Simulation summary

α-Al(110)/cubic copper tantalum selenide (110), coincidence cell 2 / r2SCAN+rVV10 with HSE06 band edges (remark: this method failed a lab check: a barrier's change between two metals on one substrate) / electron barrier: 1.19 eV / hole barrier: 1.21 eV
vertical tin disulfide/molybdenum ditelluride heterostructure of monolayers / r2SCAN+rVV10 with HSE06 band edges (remark: unreliable, as it has next to no gap) / electron barrier from the lower sheet into the upper: -1.16 eV
Zn0.625Cd0.375S0.5625Se0.4375/GaAsP (31.25% P) heterostructure on GaAs(110) / HSE06 + SOC / hole barrier from the first layer into the second: -1.07 eV / calculated first layer's gap: 2.27 eV / calculated second layer's gap: 1.50 eV
cubic LaNi2(100)/tetragonal copper tungsten sulfide (001) / r2SCAN+rVV10 with HSE06 band edges (remark: this method failed a lab check: a barrier's change between two metals on one substrate) / electron barrier: 0.598 eV / hole barrier: 1.70 eV
film of hexagonal lithium arsenide (0001) on cubic cadmium sulfide (111)A / r2SCAN+rVV10 with HSE06 band edges / valence offset (film less substrate): 1.95 eV / conduction offset (film less substrate): 0.919 eV
hafnium oxide with a Ru3La metal gate / r2SCAN meta-GGA (remark: a learned potential made the glass) / work function of the parted electrode: 2.59 eV / unrelaxed work of separation: 2.35 J/m²
tetragonal trinickel phosphide (110)/perovskite Ti3AlN(100) interface / r2SCAN+rVV10 / work of separation: 3.85 J/m² / shortest distance across: 2.31 Å / contact potential: 0.744 eV
BeGeAs2 (I-42d), (110)-oriented surface / r2SCAN+rVV10 / ionization energy: 5.26 eV